DFT results

Formula & System & Functional & Remark & Energy relative to the polar Pca21 phase [meV per formula unit] \\
\hline
antipolar HfO$_{2}$ (orthorhombic, Pbca, No. 61) with an overall Si cation-site occupancy of 6.25% and dopants filling consecutive cation planes in sequence parallel to the polar phase's ac plane & Hf$_{30}$Si$_{2}$O$_{64}$ periodic cell, no epitaxial constraint, relaxed lattice & LDA & not checked against measurements & 7.3 \\
monoclinic (P21/c) HfO2 with Ce on 9.38% of the cation sites & stress-free, one quasi-random Hf29Ce3O64 cell & GGA-PBEsol & not checked against measurements & -38.1 \\
baddeleyite-type (P21/c) Hf$_{0.5}$Zr$_{0.5}$O$_{2}$ with Sn substituting 6.25% of the cations and uncompensated vacancies on 1.56% of the O sites & cell and ions relaxed to zero stress, single Hf$_{15}$Zr$_{15}$Sn$_{2}$O$_{63}$ SQS cell & HSE06 on r2SCAN+rVV10 geometries & not checked against measurements & -50.2 \\
Sr-doped tetragonal (P42/nmc) HfO$_{2}$ with Sr on 6.25% of cation sites and compensating vacancies on 3.12% of O sites & cell and ions relaxed to zero stress, single Hf$_{30}$Sr$_{2}$O$_{62}$ SQS cell & GGA-PBEsol & the same calculation in r2SCAN+rVV10 missed its lab check; the tetragonal cell is distorted, and is tetragonal only on average & -15.4 \\
m-phase Hf$_{0.5}$Zr$_{0.5}$O$_{2}$ (P21/c) with a carbon content of 3.12% of all cations & cell and ions relaxed to zero stress, single Zr$_{16}$Hf$_{15}$CO$_{64}$ SQS cell & r²SCAN & not checked against measurements & -57.6 \\
non-polar Pbcn phase of Hf$_{0.5}$Zr$_{0.5}$O$_{2}$ with 12.5% of the cations replaced by Lu and 12.5% by Ta & cell and ions relaxed to zero stress, single Hf$_{12}$Zr$_{12}$Lu$_{4}$Ta$_{4}$O$_{64}$ SQS cell & r2SCAN+rVV10 & not checked against measurements & 63.4 \\
non-polar orthorhombic (Pbcn) HfO2 with Se on 6.25% of the anion sites & stress-free, Hf32O60Se4 cell & r2SCAN+rVV10 & not checked against measurements & -8.5 \\
P21/c Hf$_{0.5}$Zr$_{0.5}$O$_{2}$ with 9.38% of the cations replaced by Ni, charge-balanced by O vacancies at 4.69% site concentration & cell and ions relaxed to zero stress, single Zr$_{15}$Hf$_{14}$Ni$_{3}$O$_{61}$ SQS cell & GGA-PBEsol & not checked against measurements & -44.6 \\